Nb3SbS6 [P6322] by r²SCAN+rVV10 → volume 20.1 Å³/atom
B1 Fe3 Mn3 Si2 [P-62m] by r2SCAN → volume 11.2 Å³/atom
Ge3 S5 [R-3m] by r²SCAN+rVV10 → volume 19.5 Å³/atom
Mo1 Ni1 O3 [C2] by r²SCAN+U → volume 10.9 Å³/atom